formula  symmetry  case  method  result  measured
fluorite-type SnO2  Fm-3m  -  hybrid DFT (HSE06)  calculated E_gap 1.82 eV  SnO2 (rutile, P42/mnm): band gap = 3.7 eV (0 K)
Pb(OH)4  Fdd2  compare: mixture  PBE against the same mixture  energy above the competing phase assemblage with the Perdew-Burke-Ernzerhof functional 53 meV per atom  -